Simulation summary

## amorphous InGaZnO4, O atom (bonded to 2 In, 1 Ga and 1 Zn at 2.04 to 2.25 Å), defect-free, quenched sample 7
r2SCAN with semicore states results
remark: such values missed their lab check; a learned potential made the glass
¹⁷O quadrupole coupling constant (C_Q): -2.42 MHz